Computed values

Formula & Space group & Functional & Real permittivity ε′ at 633 nm & Imaginary part of the dielectric function at 633 nm \\
\hline
HfRh4Zn3 & R-3m & r²SCAN & 3.1 & 21 \\
monoclinic Sr$_2$In$_3$Sn$_2$ & C2/m, #12 & r²SCAN & 2.2 & 24 \\
monoclinic Pd$_4$Au$_3$Sn$_2$ & C2/m, #12 & r²SCAN & -6.3 & 11 \\
Ba2BiCuO6 & I4/mmm & r²SCAN & 0.30 & 6.3 \\
tetragonal Sr$_2$NiRh$_3$Sn$_4$ & P$\bar{4}$m2, #115 & r²SCAN & -6.8 & 12 \\
cubic SrAg$_4$Au & F$\bar{4}$3m, #216 & r²SCAN & -11 & 12 \\
LaAgAu2 & Fm-3m & r²SCAN & -4.7 & 12 \\
tetragonal Mg$_5$ZnGa & P4/mmm, #123 & r²SCAN & -27 & 19 \\